Simulation summary

DD-r2SCAN run on 2H-WSe₂ (space group P6₃/mmc, No. 194), v_W defect, net magnetization 2 μB (q = 0), 3 μB (q = -1), metastable geometry for q = 0 (remark: the spin is unsure) finished: (0/-1) level relative to the valence band maximum = 0.43 eV, (0/-1) level's depth below the conduction band minimum = 1.01 eV
HISS run on MgO (space group Fm-3m), vanadium (V, which isn't a vacancy) on Mg's site, net spin 2 μB at charge +1 and 3 μB at charge 0 (remark: this method missed its lab check) finished: (+1/0) level relative to the valence band maximum = 4.18 eV, (+1/0) level's depth below the conduction band minimum = 3.64 eV
r2SCAN with HSE06 band edges run on rutile GeO2 (space group P42/mnm), Mn on Ge's site (remark: less sure for a partly filled d or f shell; the host's gap may be too narrow; this method missed its lab check) finished: (0/-1) level relative to the valence band maximum = 3.20 eV, (0/-1) level's depth below the conduction band minimum = 0.56 eV
rev-vdW-DF2 run on substitutional Si on the Se site in freestanding 1T-ZrSe₂ monolayer (remark: depends on the cell's size; such values missed their lab check) finished: (+1/0) level relative to the valence band maximum = 0.34 eV, (+1/0) level's depth below the conduction band minimum = 0.11 eV, vacuum-referenced (+1/0) charge transition level = -5.42 eV
DD-r2SCAN run on InGaZnO₄ (space group P2/m, No. 10), (Sn_Ga–v_Zn) defect complex, ordered cations, spin moment of 1 μB in the +2 charge state and 0 μB in the +1 charge state (remark: one charge is never the lowest (negative U)) finished: (+2/+1) level relative to the valence band maximum = 1.61 eV, (+2/+1) level's depth below the conduction band minimum = 2.47 eV
DD-RSH-CAM + a hydrogenic model with r2SCAN's band mass run on MgZnO₂ (space group Pmc2₁, No. 26), La_Zn defect, alloy with an ordered atomic arrangement (remark: less sure for a partly filled d or f shell; the host's gap may be too wide; this method missed its lab check) finished: (+1/0) level relative to the valence band maximum = 5.65 eV, (+1/0) level's depth below the conduction band minimum = 0.08 eV
r2SCAN+rVV10+SOC run on OH on S's site in free-standing monolayer MoSSe (Janus 2H) (remark: such values missed their lab check) finished: (+1/0) level relative to the valence band maximum = 1.12 eV, (+1/0) level's depth below the conduction band minimum = 0.48 eV, vacuum-referenced (+1/0) charge transition level = -4.69 eV
HISS run on 3C-SiC (space group F-43m), Mo on Si's site, net spin 0 μB at charge +2 and 1 μB at charge +1 (remark: this method missed its lab check) finished: (+2/+1) level relative to the valence band maximum = 0.67 eV, (+2/+1) level's depth below the conduction band minimum = 2.08 eV
G₀W₀@r2SCAN + r2SCAN relaxation energies run on HfZrO₄ (space group P1̄, No. 2), Ce_Hf defect, alloy with an ordered atomic arrangement (remark: less sure for a partly filled d or f shell; the host's gap may be too narrow; not converged with the cell's size; not checked against measurements) finished: (0/-1) level relative to the valence band maximum = 3.62 eV
r2SCAN with HSE06 band edges run on rhombohedral LiNbO₃ (space group R3c, No. 161), Ag_Nb defect (remark: less sure for a partly filled d or f shell; an unsure finite-size correction; the carriers may be the host's own; a charge may not be stable; the host's gap is unsure) finished: (+6/+4) level relative to the valence band maximum = 0.47 eV, (+6/+4) level's depth below the conduction band minimum = 4.56 eV
r2SCAN run on wurtzite AlN, Pd_Al defect, spin magnetic moments of 2 and 1 μB in charge states -1 and -2, respectively (remark: this method missed its lab check) finished: (-1/-2) level relative to the valence band maximum = 3.07 eV, (-1/-2) level's depth below the conduction band minimum = 1.83 eV
HSE06 run on bromine ad-atom on a single freestanding sheet of 2H-phase MoSe₂ (remark: such values missed their lab check) finished: (0/-1) level relative to the valence band maximum = 1.05 eV, (0/-1) level's depth below the conduction band minimum = 0.92 eV, vacuum-referenced (0/-1) charge transition level = -4.67 eV
DD-RSH-CAM run on GaAl3P4 (space group P-43m), Bi on Al's site, an ordered alloy (remark: spin-orbit coupling matters here, and is left out) finished: (+2/+1) level relative to the valence band maximum = 0.88 eV, (+2/+1) level's depth below the conduction band minimum = 1.58 eV, (+1/0) level relative to the valence band maximum = 1.44 eV, (+1/0) level's depth below the conduction band minimum = 1.02 eV
HISS run on rhombohedral LaAlO3 (space group R-3c), vacancy of La, net spin 1 μB at charge -2 and 0 μB at charge -3 (remark: this method missed its lab check) finished: (-2/-3) level relative to the valence band maximum = 1.27 eV, (-2/-3) level's depth below the conduction band minimum = 4.89 eV
HSE06 run on Ga₇AlAs₈ (space group F4̄3m, No. 216), Rh_Al defect, alloy with an ordered atomic arrangement (remark: spin-orbit coupling matters here, and is left out; less sure for a partly filled d or f shell; a lower state may be missing) finished: (+1/0) level relative to the valence band maximum = 0.50 eV, (+1/0) level's depth below the conduction band minimum = 0.98 eV, (0/-1) level relative to the valence band maximum = 0.75 eV, (0/-1) level's depth below the conduction band minimum = 0.73 eV
DD-RSH-CAM run on stibnite Sb₂S₃, Nb_Sb defect, at the 4c position, 5 × S at ⟨d⟩ = 2.70 Å (remark: less sure for a partly filled d or f shell) finished: (+2/+1) level relative to the valence band maximum = 0.96 eV, (+2/+1) level's depth below the conduction band minimum = 0.85 eV, (+1/0) level relative to the valence band maximum = 1.23 eV, (+1/0) level's depth below the conduction band minimum = 0.58 eV, (0/-2) level relative to the valence band maximum = 1.47 eV, (0/-2) level's depth below the conduction band minimum = 0.34 eV
DD-RSH-CAM + a hydrogenic model with r2SCAN's band mass run on Bi3SbTe6 (space group R-3m), interstitial K, an ordered alloy (remark: a lower state may be missing; spin-orbit coupling matters here, and is left out; this method missed its lab check) finished: (+1/0) level relative to the valence band maximum = 0.56 eV, (+1/0) level's depth below the conduction band minimum = 0.00 eV
DD-r2SCAN run on HfSiO₄ (space group I4₁/amd, No. 141), Fe_Hf defect, lowest-energy structure taken separately for each charge (remark: the spin is unsure; not checked against measurements) finished: (0/-1) level relative to the valence band maximum = 1.36 eV, pressure coefficient of ε(0/-1) − EV = -4 meV/GPa, linear pressure coefficient of E_CBM − ε(0/-1) = 29 meV/GPa
DD-RSH-CAM run on cubic Sc2O3 (space group Ia-3), Ni on Sc's site, on the 8a site with 6 O neighbours at a mean 2.12 Å (remark: less sure for a partly filled d or f shell; the host's gap may be too wide; this method missed its lab check) finished: (0/-1) level relative to the valence band maximum = 2.02 eV, (0/-1) level's depth below the conduction band minimum = 5.25 eV
DD-RSH-CAM run on Dy2O3 (space group Ia-3), Ni on Dy's site, on the 8a site with 6 O neighbours at a mean 2.28 Å (remark: less sure for a partly filled d or f shell; the host's gap may be too wide; this method missed its lab check) finished: (+1/0) level relative to the valence band maximum = 1.50 eV, (+1/0) level's depth below the conduction band minimum = 5.23 eV, (0/-1) level relative to the valence band maximum = 2.11 eV, (0/-1) level's depth below the conduction band minimum = 4.62 eV
DD-r2SCAN run on diamond cubic Si (space group Fd-3m), Al on Si's site next to Pt on Si's site, net spin 1 μB at charge 0 and 0 μB at charge -1 (remark: the spin is unsure) finished: (0/-1) level relative to the valence band maximum = 0.65 eV, (0/-1) level's depth below the conduction band minimum = 0.50 eV
DD-RSH-CAM run on InAl3P4 (space group P-43m), interstitial Ru, an ordered alloy (remark: a lower state may be missing; less sure for a partly filled d or f shell; this method missed its lab check) finished: (+2/+1) level relative to the valence band maximum = 0.72 eV, (+2/+1) level's depth below the conduction band minimum = 1.83 eV, (+1/0) level relative to the valence band maximum = 1.22 eV, (+1/0) level's depth below the conduction band minimum = 1.32 eV
HSE06 run on beta-Si₃N₄, C_Si defect, spin magnetic moments of 0 and 1 μB in charge states 0 and -1, respectively (remark: one charge is never the lowest (negative U)) finished: (0/-1) level relative to the valence band maximum = 4.30 eV, (0/-1) level's depth below the conduction band minimum = 1.47 eV
r2SCAN run on Si₂N₂O (space group Cmc2₁, No. 36), v_Si defect, lowest-energy structure taken separately for each charge (remark: a doubtful state; not checked against measurements) finished: (+1/0) level relative to the valence band maximum = 0.61 eV, pressure coefficient of ε(+1/0) − EV = 7 meV/GPa, linear pressure coefficient of E_CBM − ε(+1/0) = 60 meV/GPa